{"compound": "TiSiGe", "space_group": "P2/c", "system": "(001) surface, 8.4 Å film", "method": "PBEsol", "mean NN distance [Å]": 2.518, "z_max − z_min of the slab's atomic positions [Å]": 7.484, "smallest interatomic separation [Å]": 2.467}
{"compound": "HgTeWO6 (100) surface", "space_group": "P-421m", "system": "10.6 Å film", "method": "PBE", "mean NN distance [Å]": 1.890, "z_max − z_min of the slab's atomic positions [Å]": 10.17, "smallest interatomic separation [Å]": 1.737}
{"compound": "NiCo4Rh2 (100) surface", "space_group": "Imm2", "system": "5.2 Å film", "method": "PBE", "mean NN distance [Å]": 2.431, "z_max − z_min of the slab's atomic positions [Å]": 3.962, "smallest interatomic separation [Å]": 2.373}
{"compound": "In (indium)", "system": "(001)-oriented film, about 11 Å thick, with Sn for the outermost In", "method": "PBEsol", "mean NN distance [Å]": 3.247, "thickness d from the bottommost to the topmost atom [Å]": 8.951, "nearest-neighbour distance from a substitution site to the rest of the slab [Å]": 3.233}
{"compound": "LiAlS2", "space_group": "P3m1", "system": "(11-20) surface, 9.4 Å film", "method": "PBEsol", "mean NN distance [Å]": 2.234, "z_max − z_min of the slab's atomic positions [Å]": 8.499, "smallest interatomic separation [Å]": 2.108}
{"compound": "GaIn2N3 (100) surface", "space_group": "I-4m2", "system": "5.2 Å film", "method": "PBE", "mean NN distance [Å]": 2.033, "z_max − z_min of the slab's atomic positions [Å]": 3.679, "smallest interatomic separation [Å]": 1.922}
{"compound": "Ru2GeSi", "system": "(100)-oriented film, about 10 Å thick, with Sn for the outermost Ge", "method": "PBE", "mean NN distance [Å]": 2.459, "thickness d from the bottommost to the topmost atom [Å]": 8.851, "nearest-neighbour distance from a substitution site to the rest of the slab [Å]": 2.683}
{"compound": "cubic Ag2O", "space_group": "Pn-3m", "system": "(111) surface, 8.1 Å film", "method": "PBEsol", "mean NN distance [Å]": 2.044, "z_max − z_min of the slab's atomic positions [Å]": 6.736, "smallest interatomic separation [Å]": 2.016}
{"compound": "IrZr2 (101) surface", "space_group": "I4/mcm", "system": "10.6 Å film", "method": "r2SCAN", "mean NN distance [Å]": 2.691, "z_max − z_min of the slab's atomic positions [Å]": 9.138, "smallest interatomic separation [Å]": 2.637}
{"compound": "NaSnSb", "space_group": "P63mc", "system": "(10-10) surface, 14.9 Å film", "method": "PBEsol", "mean NN distance [Å]": 2.973, "z_max − z_min of the slab's atomic positions [Å]": 14.12, "smallest interatomic separation [Å]": 2.833}
{"compound": "C40 TaSi2", "space_group": "P6422", "system": "(0001) surface, 10.9 Å film", "method": "PBEsol", "mean NN distance [Å]": 2.575, "z_max − z_min of the slab's atomic positions [Å]": 8.923, "smallest interatomic separation [Å]": 2.525}
{"compound": "WGeSi (100) surface", "space_group": "P4/nmm", "system": "6.5 Å film", "method": "PBEsol", "mean NN distance [Å]": 2.565, "z_max − z_min of the slab's atomic positions [Å]": 5.191, "smallest interatomic separation [Å]": 2.489}
{"compound": "Sb2SeTe2", "space_group": "Pm", "system": "freestanding sheet, 2 layers", "method": "PBE+D3(BJ)", "mean NN distance [Å]": 2.938, "thickness d from the bottommost to the topmost atom [Å]": 17.15, "average spacing between neighboring layers [Å]": 9.845}
{"compound": "AlAg (11-20) surface", "space_group": "R-3m", "system": "4.4 Å film", "method": "PBE", "mean NN distance [Å]": 2.802, "z_max − z_min of the slab's atomic positions [Å]": 2.981, "smallest interatomic separation [Å]": 2.794}
{"compound": "VNbBi2O8 (100) surface", "space_group": "I-4m2", "system": "3.7 Å film", "method": "r2SCAN", "mean NN distance [Å]": 1.855, "z_max − z_min of the slab's atomic positions [Å]": 2.743, "smallest interatomic separation [Å]": 1.714}
{"compound": "RuNi7Si4", "space_group": "C2/m", "system": "(100) surface, 5.1 Å film", "method": "PBEsol", "mean NN distance [Å]": 2.272, "z_max − z_min of the slab's atomic positions [Å]": 4.519, "smallest interatomic separation [Å]": 2.213}
{"compound": "BiNa (110) surface", "space_group": "P4/mmm", "system": "19.2 Å film", "method": "r2SCAN", "mean NN distance [Å]": 3.284, "z_max − z_min of the slab's atomic positions [Å]": 17.30, "smallest interatomic separation [Å]": 3.177}
{"compound": "NbW2SiGe5", "space_group": "Cm", "system": "(010) surface, 9.3 Å film", "method": "PBEsol", "mean NN distance [Å]": 2.593, "z_max − z_min of the slab's atomic positions [Å]": 7.309, "smallest interatomic separation [Å]": 2.503}
{"compound": "TiGeSb", "space_group": "P4/nmm", "system": "(100) surface, 3.7 Å film", "method": "PBEsol", "mean NN distance [Å]": 2.618, "z_max − z_min of the slab's atomic positions [Å]": 2.127, "smallest interatomic separation [Å]": 2.536}
{"compound": "bulk Janus 3R-MoSSe", "system": "freestanding sheet, 5 layers", "method": "PBE+D3(BJ)", "mean NN distance [Å]": 2.445, "thickness d from the bottommost to the topmost atom [Å]": 28.07, "average spacing between neighboring layers [Å]": 6.206}
{"compound": "MgSiAs2 (magnesium silicon arsenide)", "space_group": "P3m1", "system": "(11-20) face, 8.0 Å film", "method": "PBEsol", "mean NN distance [Å]": 2.361, "z_max − z_min of the slab's atomic positions [Å]": 7.260, "smallest interatomic separation [Å]": 2.232}
{"compound": "monoclinic zirconium dioxide (010) surface", "space_group": "P21/c", "system": "5.2 Å film", "method": "PBE", "mean NN distance [Å]": 1.981, "z_max − z_min of the slab's atomic positions [Å]": 4.150, "smallest interatomic separation [Å]": 1.936}
{"compound": "RbCsFCl (110) surface", "space_group": "P4mm", "system": "9.5 Å film", "method": "PBE", "mean NN distance [Å]": 2.867, "z_max − z_min of the slab's atomic positions [Å]": 6.589, "smallest interatomic separation [Å]": 2.631}
{"compound": "PdTiSi2 (100) surface", "space_group": "Pmn21", "system": "7.8 Å film", "method": "PBE", "mean NN distance [Å]": 2.504, "z_max − z_min of the slab's atomic positions [Å]": 6.147, "smallest interatomic separation [Å]": 2.400}
{"compound": "Hf2SSeTe2", "space_group": "Pm", "system": "sheet, 1 layer", "method": "PBE+D3(BJ)", "mean NN distance [Å]": 2.670, "thickness d from the bottommost to the topmost atom [Å]": 3.406, "unit cell dimension a [Å]": 3.786, "lattice parameter b [Å]": 6.545}
{"compound": "ZnCdSeTe (11-20) surface", "space_group": "R3m", "system": "6.6 Å film", "method": "PBE", "mean NN distance [Å]": 2.536, "z_max − z_min of the slab's atomic positions [Å]": 4.715, "smallest interatomic separation [Å]": 2.406}
{"compound": "cubic zirconium nitride (110) surface", "system": "4.8 Å film", "method": "PBEsol", "mean NN distance [Å]": 2.210, "z_max − z_min of the slab's atomic positions [Å]": 3.083, "smallest interatomic separation [Å]": 2.191}
{"compound": "hcp cobalt (10-10) surface", "space_group": "P63/mmc", "system": "13.0 Å film", "method": "PBE", "mean NN distance [Å]": 2.453, "z_max − z_min of the slab's atomic positions [Å]": 11.36, "smallest interatomic separation [Å]": 2.425}
{"compound": "NbCr3C4", "space_group": "C2/m", "system": "(100) surface, 14.4 Å film", "method": "PBE", "mean NN distance [Å]": 1.972, "z_max − z_min of the slab's atomic positions [Å]": 13.66, "smallest interatomic separation [Å]": 1.754}
{"compound": "GaInNAs (11-20) surface", "space_group": "P3m1", "system": "3.8 Å film", "method": "PBEsol", "mean NN distance [Å]": 2.030, "z_max − z_min of the slab's atomic positions [Å]": 2.958, "smallest interatomic separation [Å]": 1.831}
{"compound": "bcc iron (001) surface", "system": "14.2 Å film", "method": "PBE", "mean NN distance [Å]": 2.447, "z_max − z_min of the slab's atomic positions [Å]": 12.79, "smallest interatomic separation [Å]": 2.440}
{"compound": "A7 antimony (11-20) surface", "system": "10.9 Å film", "method": "PBE", "mean NN distance [Å]": 2.853, "z_max − z_min of the slab's atomic positions [Å]": 8.442, "smallest interatomic separation [Å]": 2.759}